Simulation summary

At the HSE06 level, the Mg_Al–Ti_Al pair in wurtzite aluminium nitride (charge +1, spin 1/2, about Cs symmetry, nucleus: Al with 4 N at 1.87 to 1.91 Å, 1.91 Å from the atom with the most spin, mean of 2 alike) shows a quadrupole coupling eQVzz/h of ²⁷Al of 5.81 MHz, a field-gradient asymmetry η of 0.44, a net spin on the atom (in its Voronoi cell) of -0.004 electrons, a net s spin on the atom (in its PAW sphere) of -0.003 electrons, a net p spin on the atom (in its PAW sphere) of -0.005 electrons and a net d spin on the atom (in its PAW sphere) of 0.004 electrons. At the DD-PBE0 on HSE06 geometries level, the Mg_Al–Si_Al pair in theta-aluminum(III) oxide (charge +1, spin 1/2, on the Al site with 4 O at a mean 1.77 Å and the Al site with 6 O at a mean 1.93 Å, about C1 symmetry, nucleus: Al with 6 O at 1.87 to 1.96 Å, 1.96 Å from the atom with the most spin) (remark: HSE06, which gave the structure, may spread the hole too far) shows a quadrupole coupling eQVzz/h of ²⁷Al of 4.93 MHz and a net spin on the atom (in its Voronoi cell) of -0.006 electrons.